Simulation summary

Ta5Nb3Mn4In4 intermetallic (I4mm), at 5 GPa by SevenNet-0 (machine-learned potential) → mean atomic volume 17 A^3/atom